First-principles data

Compound & Symmetry & Case & Functional & Remark & Result \\
\hline
Mg$_{2}$SiTe$_{4}$ & #121 & - & HLE16 & doubtful & hole mass (harmonic mean over directions) 1.533 m_e \\
Li2SnI6 & R-3 & - & rev-vdW-DF2 & doubtful & hole mass (harmonic mean over directions) 0.818 m_e \\
Rb$_{5}$AgO$_{2}$Te & #123 & - & HSE06 hybrid DFT & doubtful & hole mass (harmonic mean over directions) 2.015 m_e \\
AcScSO$_{6}$ & #149 & - & DFT (PBEsol) & - & hole mass (harmonic mean over directions) 1.209 m_e; shear modulus (Hill average) 56.97 GPa; Young's modulus (Hill average) 151.3 GPa; elastic constant C11 260.9 GPa; elastic constant C12 138.0 GPa \\
Ca$_{2}$SnS$_{3}$ & #71 & - & r2SCAN meta-GGA & doubtful: the cell's symmetry or starting geometry may have kept it from a lower structure & hole mass (harmonic mean over directions) 0.295 m_e \\
RbSrCO3F & P-6m2 & on the lattice of KSrCO3F & DFT (PBEsol) & doubtful & hole mass (harmonic mean over directions) 1.800 m_e \\
Ag$_{2}$TeF$_{6}$ & #148 & - & TM & doubtful & hole mass (harmonic mean over directions) 6.489 m_e \\
Pb2BiInS5 & Cmc21 & - & DFT (PBEsol) & - & hole mass (harmonic mean over directions) 0.452 m_e; shear modulus (Hill average) 19.92 GPa; Young's modulus (Hill average) 51.92 GPa; Poisson's ratio (Hill average) 0.303; longitudinal speed of sound in a polycrystal 3.196 km/s \\
B$_{3}$As$_{2}$N & #36 & - & GFN1-xTB (tight binding) & - & hole mass (harmonic mean over directions) 0.550 m_e; shear modulus (Hill average) 175.7 GPa; Young's modulus (Hill average) 410.3 GPa; highest zone-centre vibration of the computed cell 872.2 cm⁻¹; energy of mixing from BN and BAs in the P63mc structure 276.8 meV/atom; Poisson's ratio (Hill average) 0.167 \\
Ba$_{6}$GeO$_{8}$ & #225 & - & r2SCAN meta-GGA & - & hole mass (harmonic mean over directions) 1.151 m_e \\
Cu$_{2}$Al$_{2}$SSe$_{3}$ & #5 & - & rVV10+U & - & hole mass (harmonic mean over directions) 0.385 m_e; shear modulus (Hill average) 28.68 GPa; Young's modulus (Hill average) 74.91 GPa; Poisson's ratio (Hill average) 0.306; longitudinal speed of sound in a polycrystal 4.899 km/s \\
AgInGeO$_{4}$ & #82 & - & DFT (PBEsol) & doubtful & hole mass (harmonic mean over directions) 3.170 m_e \\
Ga$_{2}$Si$_{2}$O$_{7}$ & #12 & - & DFT (PBEsol) & - & hole mass (harmonic mean over directions) 1.540 m_e; shear modulus (Hill average) 60.82 GPa; Young's modulus (Hill average) 164.4 GPa; Poisson's ratio (Hill average) 0.351; longitudinal speed of sound in a polycrystal 7.704 km/s \\
B$_{4}$P$_{2}$AsSb & #160 & - & r2SCAN meta-GGA & - & hole mass (harmonic mean over directions) 0.279 m_e \\
NaBC & P-6m2 & - & DFT-LDA & - & hole mass (harmonic mean over directions) 0.362 m_e \\
GaAlPSb & #115 & - & r2SCAN meta-GGA & - & hole mass (harmonic mean over directions) 0.194 m_e \\
Ge$_{3}$S$_{2}$Se & #63 & - & optB88-vdW & - & hole mass (harmonic mean over directions) 0.141 m_e \\
Ag2HgSnSeS3 & Cm, monoclinic & - & HSE06 hybrid DFT & - & hole mass (harmonic mean over directions) 0.297 m_e; energy of mixing from Ag2HgSnS4 and Ag2HgSnSe4 in the I-42m structure 1.735 meV/atom \\
SnPbSi2O8 & P2/m & - & N12 & - & hole mass (harmonic mean over directions) 1.605 m_e \\
Fr5HF4 & I4/m & - & r2SCAN meta-GGA & doubtful & hole mass (harmonic mean over directions) 1.437 m_e \\
Ga$_{2}$AlBN$_{4}$ & #111 & - & mBJ & - & hole mass (harmonic mean over directions) 0.714 m_e \\
Sn$_{2}$OBr$_{2}$ & #12 & - & r2SCAN+rVV10 & - & hole mass (harmonic mean over directions) 0.729 m_e \\
Ruddlesden–Popper Cs$_{3}$Cd$_{2}$Cl$_{7}$ & - & - & DFT (PBEsol) & doubtful & hole mass (harmonic mean over directions) 0.994 m_e \\
Be$_{2}$Cd$_{3}$S$_{3}$Te$_{2}$ & #160 & - & r2SCAN meta-GGA & - & hole mass (harmonic mean over directions) 0.383 m_e \\
Ca$_{2}$CdSe$_{2}$F$_{2}$ & #115 & - & mTASK & doubtful & hole mass (harmonic mean over directions) 0.972 m_e \\
Cd$_{5}$ZnSe$_{2}$Te$_{4}$ & #156 & - & SCAN+rVV10 & - & hole mass (harmonic mean over directions) 0.206 m_e \\
Cu$_{2}$GeCl$_{6}$ & #148 & - & r2SCAN+D3(BJ) & doubtful & hole mass (harmonic mean over directions) 3.911 m_e \\
Cs4Ag2TaNbSe8 & F222 & - & N12 & - & hole mass (harmonic mean over directions) 1.518 m_e \\
HfTeH$_{2}$ & #107 & - & r2SCAN meta-GGA & - & hole mass (harmonic mean over directions) 0.495 m_e \\
GaAlS$_{2}$ & #187 & - & r2SCAN+D3(BJ) & - & hole mass (harmonic mean over directions) 0.582 m_e \\
CuC2N3 & Cmcm & - & r2SCAN+D3(BJ) & doubtful & hole mass (harmonic mean over directions) 1.006 m_e \\
Ba$_{2}$YK$_{5}$S$_{6}$ & #12 & - & DFT (PBEsol) & - & hole mass (harmonic mean over directions) 2.083 m_e; shear modulus (Hill average) 6.88 GPa; Young's modulus (Hill average) 18.30 GPa; Poisson's ratio (Hill average) 0.329; longitudinal speed of sound in a polycrystal 3.188 km/s \\